Computed values

PBEsol ΔSCF on r²SCAN+rVV10 geometries run on bare, unpassivated (110) RuAl, surface Ru atom (bonded to 6 Al and 4 Ru, and to N of the adsorbate; level with the adsorbate-free surface's top heavy atom; one of 2 alike) beside reacted NF3 (split into N (on Al and Ru) and 3 × F (on Al and Ru)), coverage 1.00 per nm² (remark: its lab check passed, but had no case like this; other products may be lower) finished: XPS chemical shift of Ru 3d5/2 from the substrate component = 0.61 eV